Calculations on InGa3PSb2As in Pmm2 with vdW-DF3-opt1 yield a formation energy referenced to the Pmm2 phases of InGa3PAs3 and InGa3PSb3 of 28.85 meV per atom.